Computed values

Formula & Symmetry & System & Method & Remark & Result & measured \\
\hline
Zn$_{3}$Pt$_{2}$Sr$_{3}$ & No. 63 & - & DFT-r2SCAN & - & volume 25 Å³/atom & - \\
Os$_{4}$Ta$_{3}$Mg & No. 139 & (001) facet & DFT-r2SCAN & - & surface energy 3.1 J/m2 & - \\
melilite-type MgSr$_{2}$Ge$_{2}$O$_{7}$ & - & - & DD-r2SCANH with spin-orbit coupling & - & excess of the least direct gap over the band gap by DD-r2SCANH 0.07 eV & - \\
Cu$_{3}$Ni$_{4}$Hf$_{2}$ & No. 12 & - & DFT-r2SCAN & - & mean energy of a set of vacancies 1.54 eV & - \\
Bi$_{2}$TlCa$_{3}$ & No. 71 & - & r2SCAN+rVV10 & - & formation energy -0.9 eV/atom & - \\
Ga$_{5}$Ge & No. 65 & (110) facet & DFT-r2SCAN & perhaps lowered by a distortion & surface energy 0.3 J/m2 & - \\
zinc-blende InAs & F-43m & (110) surface & RPBE & on (110), C nearest to In, O to As and In & energy of CO2's fragments side by side in RPBE 1.85 eV & - \\
monoclinic GeAs & No. 12 & - & r2SCAN+D4 & - & density 5.14 g/cm³; energy above competing phases -12 meV/atom & density = 5.37 g/cm³ (SiAs type, directly measured density) \\
ErPr$_{2}$Si$_{2}$ & No. 127 & - & DFT-r2SCAN & - & formation energy -0.8 eV/atom & - \\
Nb3W5 & Im-3m & (110) surface & DFT-r2SCAN & on the NbW3 side of (110), next to Nb and W & energy of H2's fragments side by side in r2SCAN -1.90 eV & - \\
WBa$_{2}$O$_{3}$F$_{4}$ & No. 9 & - & DFT-r2SCAN & - & formation energy -3.5 eV/atom & - \\
Bi$_{2}$PbBa$_{7}$O$_{2}$ & No. 139 & (001) facet & DFT-r2SCAN & - & ionization energy 2.4 eV & - \\
Lu$_{2}$Se$_{2}$S & No. 71 & - & DFT-HSE06 & - & calculated least direct gap 2.20 eV; calculated band gap with spin-orbit coupling 1.59 eV & - \\
Pt$_{3}$Nb & No. 59 & (001) facet & DFT-PBEsol & - & surface energy 2.1 J/m2 & - \\
NbRuO$_{4}$ & No. 65 & - & r2SCAN+rVV10 & - & largest atomic moment 0.57 μB; magnetisation 0.00 T; size of the spin polarisation at Fermi level 0.00 %; lead of parallel spins over the best other order -10 meV per magnetic atom & - \\
Hg$_{2}$I$_{3}$Br & No. 8 & (20$\bar{1}$) facet & r2SCAN+rVV10 & - & surface energy 0.2 J/m2 & - \\
InNb$_{6}$Ta & No. 166 & - & DFT-r2SCAN & - & formation energy 0.0 eV/atom & - \\
PtNdSi & No. 109 & (110) facet & DFT-r2SCAN & - & work function 3.7 eV & - \\
MgInBr3 & Pnma & - & a fit to the RPA's screening (on r2SCAN's bands) & - & inverse range of the screening 1.17 Å⁻¹ & - \\
InCoHf & No. 63 & (010) facet & DFT-r2SCAN & - & adsorption energy of F by r2SCAN -1.469 eV & - \\
HfP$_{2}$O$_{7}$ & No. 14 & - & DFT-r2SCAN & - & formation energy -2.9 eV/atom & - \\
Fe$_{2}$NiO$_{4}$ & No. 91 & (001) facet & DFT-r2SCAN & on (001), C next to Fe, H to Fe and O & barrier to splitting gaseous CH4 in r2SCAN 0.688 eV; barrier to splitting adsorbed CH4 in r2SCAN 0.83 eV; transition-state energy for splitting CH4 in r2SCAN 0.69 eV & - \\
ε-Hf$_{3}$N$_{2}$ & - & isolated Co solute atom & DFT-r2SCAN & - & heat of solution of Co 1.64 eV; heat of solution of Co at saturation 2.47 eV; change of volume by one atom of Co 9.7 Å³ & - \\
Li3Cu13 & Amm2 & (111) surface & DFT-r2SCAN & on the LiCu3 side of (111), O next to Li, H to Cu and Li & barrier to splitting adsorbed H2O in r2SCAN 0.36 eV; transition-state energy for splitting H2O in r2SCAN -0.498 eV & - \\